Calculations on Al4 Ga1 N6 Y1 (space group Cm) (-0.5% isotropic strain within the (001) plane) with PET-OMat-S (machine-learned potential) yield a mean atomic volume of 12 Å³ per atom.